DFT results

| Crystal | Space group | System | Method | Calculated largest E_g near the Fermi energy [eV] | Calculated highest occupied to lowest unoccupied eigenvalue gap [eV] | Total spin moment per cell [μ_B] | Highest spin moment of any atom [μ_B] |
|---|---|---|---|---|---|---|---|
| Ba3SiO5 | I4/mcm | Cu substituting for Si, 1 in 4 | HSE | 3.600 | 0.953 | 3 | 1.049 |